First-principles data

| Compound | Space group | Case | Method | Result |
|---|---|---|---|---|
| triclinic Ge₃Sr₂ | No. 2 | - | r²SCAN | net moment 0.0 μB per atom |
| SrLa | P2/c | - | r²SCAN | density 4.05 g/cm³; cohesive energy 2.72 eV/atom; states at Fermi level 0.67 per eV per atom |
| AgZn2InSe3S | P1 | - | r2SCAN+rVV10 | volume 24 Å³ per atom |
| PtSnO4 | Pmma | no spin | r2SCAN+rVV10 | density 9.17 g/cm³; cohesive energy 4.78 eV/atom; states at Fermi level 0.125 per eV per atom |
| tetragonal GaLiMg₆O₈ | No. 123 | - | G0W0 from r2SCAN, before the exciton | calculated band gap by G0W0, before the exciton 5.81 eV |
| orthorhombic Fe₅N | No. 51 | - | r²SCAN | density 7.37 g/cm³; energy above competing phases 41 meV/atom; cohesive energy 4.72 eV/atom; states at Fermi level 0.50 per eV per atom |
| triclinic Li₂₄O₂₉Zr₆ | No. 1 | - | r2SCAN+rVV10 | calculated band gap 3.0 eV |
| GdS2 | P21/c | - | r²SCAN | net moment 0.0 μB per atom |